DFT results

- La3Mg4Al2 in C2/m, no. 12: r²SCAN V/N 27.5 Å³ per atom
- TiVIn2 in P4/mmm: r²SCAN V/N 18.8 Å³ per atom
- Sr2YCu2CrO8 in P4/mmm, no. 123: r2SCAN+U V/N 11.6 Å³ per atom
- Zr2Pt9Zn in P4/mmm: r²SCAN V/N 15.8 Å³ per atom